| compound | space group | method | VRH shear modulus G [GPa] | isotropic Young's modulus in the Voigt–Reuss–Hill (VRH) scheme [GPa] | C11 [GPa] | C12 [GPa] | C13 [GPa] | C33 [GPa] |
|---|---|---|---|---|---|---|---|---|
| HgEu2SeTe2 | I4/mmm | SevenNet-l3i5 (machine-learned potential) | 14.79 | 38.65 | 49.76 | 25.24 | 19.90 | 73.30 |